DFT results

| formula | space group | system | functional | calculated band gap E$_g$ [eV] |
|---|---|---|---|---|
| In$_2$Al$_4$P$_3$Sb$_3$ | P3m1 | under biaxial strain of -2% in the (11-20) plane | BEEF-vdW | 0.00 |
| double perovskite Ba$_2$ErBiO$_6$ | - | - | DFT (PBEsol) | 0.00 |